Simulation summary

* Si (Fd-3m), interstitial B at the 90° Shockley partial, Burgers vector 1/6⟨112⟩, line along ⟨110⟩, glide plane (111), core structure: glide set, with the single-period reconstruction, one defect per 15.4 Å of line: DFT (r2SCAN) distance from B to its nearest atom (in the bulk, charge +1) 2.02 Å, Löwdin charge of B (in the bulk, charge +1) -0.68 e